1. rhombohedral Cr4LaSe8 (space group R-3m, no. 166), H_i[0] defect, 26-atom supercell: HSE total magnetic moment per cell 23.01 μ_B, largest local spin magnetic moment μ_spin 3.099 μ_B
2. Sn3Br2I4 (space group P-3m1), Se substituting for Br, 12.5% Se: vdW-DF2 (remark: doubtful) total magnetic moment per cell 0.929 μ_B
3. Ga4PAs2Sb (space group Pm), neutral Sb vacancy, 32-atom cell: r2SCAN+rVV10 (remark: doubtful: the moment doesn't fit the electron count, so bands are partly filled on this k-mesh) total magnetic moment per cell 0.500 μ_B, largest local spin magnetic moment μ_spin 0.109 μ_B
4. monoclinic F4IrO2Rb2 (space group C2/m, no. 12), S_O defect, sublattice concentration 1/8: r²SCAN total magnetic moment per cell 4 μ_B, largest local spin magnetic moment μ_spin 0.456 μ_B
5. cubic CaSiO3 perovskite (space group Pm-3m), Bi substituting for Si, 1 in 8: r²SCAN total magnetic moment per cell 0.926 μ_B, largest local spin magnetic moment μ_spin 0.212 μ_B
6. beta-B4HgO7, Ga_Hg defect, sublattice concentration 1/4: TM total magnetic moment per cell 0.998 μ_B, largest local spin magnetic moment μ_spin 0.462 μ_B
7. Ni2GeO4 (space group Fd-3m), Au substituting for Ge, 1 in 4: LDA+U (remark: doubtful) total magnetic moment per cell 13 μ_B, largest local spin magnetic moment μ_spin 1.695 μ_B
8. Sc7NiBr12 (space group R-3), neutral Br vacancy (site 1 of 2), 40-atom cell: PBEsol0 total magnetic moment per cell 1 μ_B, largest local spin magnetic moment μ_spin 0.661 μ_B
9. monoclinic F8Sn3 (space group P2_1/c, no. 14), As_Sn defect (6-fold site), sublattice concentration 1/12: r2SCAN+rVV10 total magnetic moment per cell 1 μ_B
10. Tl2PdHg2Cl8 (space group C2/m), Cd substituting for Tl, 1 in 4: GGA-PBEsol (remark: doubtful) total magnetic moment per cell 1 μ_B, largest local spin magnetic moment μ_spin 0.386 μ_B
11. cubic H6IrNaPb (space group F-43m, no. 216), Bi_Pb defect, sublattice concentration 1/4: r²SCAN (remark: doubtful) total magnetic moment per cell 0.333 μ_B, largest local spin magnetic moment μ_spin 0.060 μ_B
12. triclinic F5Li3OV (space group P1, no. 1), Va_Li[0] defect (site 2 of 3), 30-atom supercell: r²SCAN total magnetic moment per cell 2 μ_B, largest local spin magnetic moment μ_spin 0.600 μ_B
13. rhombohedral Al4Ga2InN7 (space group R3m, no. 160), v_Al[0] defect (site 4 of 4), 42-atom supercell: GGA-PBEsol (remark: doubtful: the moment doesn't fit the electron count, so bands are partly filled on this k-mesh) total magnetic moment per cell 2.125 μ_B, largest local spin magnetic moment μ_spin 0.559 μ_B
14. gamma-H4IN, v_H[0] defect, 48-atom supercell: vdW-DF2 total magnetic moment per cell 0.999 μ_B, largest local spin magnetic moment μ_spin 0.307 μ_B
15. trigonal S8TiVZr2 (space group P-3m1, no. 164), Cl_S defect (site 1 of 4), sublattice concentration 1/24: BEEF-vdW (remark: doubtful: the cells may differ in a second way, such as a distortion that only some of them made, so their differences needn't come from the stated change) total magnetic moment per cell 4 μ_B, largest local spin magnetic moment μ_spin 1.171 μ_B
16. tetragonal ordered Sr0.5Ca0.5CrO4 (space group I-4m2, no. 119), v_O[0] defect (site 2 of 2), 36-atom supercell: r²SCAN total magnetic moment per cell 2 μ_B, largest local spin magnetic moment μ_spin 1.392 μ_B
17. LiBr (space group F-43m), Te substituting for Br, 1 in 27: r²SCAN total magnetic moment per cell 1 μ_B, largest local spin magnetic moment μ_spin 0.494 μ_B
18. monoclinic Al3In4P5Sb2 (space group Cm, no. 8), v_In[0] defect (site 3 of 4), 42-atom supercell: GGA-PBEsol (remark: doubtful) total magnetic moment per cell 0.361 μ_B, largest local spin magnetic moment μ_spin 0.043 μ_B
19. monoclinic Ga2InP3 (space group P2, no. 3), v_P[0] defect (next to 3 Ga and 1 In), 24-atom supercell: r2SCAN+rVV10 (remark: doubtful) total magnetic moment per cell 0.333 μ_B, largest local spin magnetic moment μ_spin 0.046 μ_B
20. rutile O2V, Y_V defect, sublattice concentration 1/8: HISS total magnetic moment per cell 6 μ_B, largest local spin magnetic moment μ_spin 0.899 μ_B
21. rock-salt SnTe (space group Fm-3m), Cr substituting for Sn, 1 in 16: DFT-LDA total magnetic moment per cell 4 μ_B, largest local spin magnetic moment μ_spin 4.099 μ_B
22. orthorhombic ordered In0.25Ga0.25Al0.5N (space group Amm2, no. 38), v_In[0] defect, 32-atom supercell: GGA-PBEsol total magnetic moment per cell 3 μ_B, largest local spin magnetic moment μ_spin 0.549 μ_B
23. cubic Cu6Se8SnW (space group F-43m, no. 216), Mn_Cu defect, sublattice concentration 1/24: GGA-PBEsol total magnetic moment per cell 3.92 μ_B, largest local spin magnetic moment μ_spin 3.493 μ_B
24. MgAl2O4 (space group I41/amd), Cr substituting for Al, 1 in 8: GGA-PBEsol total magnetic moment per cell 3 μ_B, largest local spin magnetic moment μ_spin 2.798 μ_B
25. trigonal AuRhSn2 (space group P-3m1, no. 164), Fe_Rh defect, sublattice concentration 1/9: r²SCAN (remark: doubtful) total magnetic moment per cell 2.435 μ_B
26. BC8 Si, Ga_Si defect, sublattice concentration 1/64: r2SCAN+rVV10 (remark: doubtful) total magnetic moment per cell 0.426 μ_B, largest local spin magnetic moment μ_spin 0.050 μ_B
27. AlSb (space group F-43m), Mo substituting for Al, 1 in 16: HSE total magnetic moment per cell 1 μ_B, largest local spin magnetic moment μ_spin 0.971 μ_B
28. rhombohedral BiFeO3, Na_Fe defect, sublattice concentration 1/8: r2SCAN+rVV10 total magnetic moment per cell 3 μ_B, largest local spin magnetic moment μ_spin 3.875 μ_B
29. KCd2F5 (space group Immm), neutral Cd vacancy, 32-atom cell: r²SCAN total magnetic moment per cell 2 μ_B, largest local spin magnetic moment μ_spin 0.200 μ_B
30. HISr, S_I defect in a sheet, sublattice concentration 1/8: r²SCAN total magnetic moment per cell 1 μ_B
31. triclinic Al2As4Ga5Sb3 (space group P1, no. 1), Sb_Al[0] defect (next to 3 As and 1 Sb), 42-atom supercell: GGA-PBEsol (remark: doubtful) total magnetic moment per cell 0.346 μ_B, largest local spin magnetic moment μ_spin 0.046 μ_B
32. Ag2HfCl6, neutral Cl vacancy in a sheet, 36-atom cell: r²SCAN total magnetic moment per cell 1 μ_B, largest local spin magnetic moment μ_spin 0.147 μ_B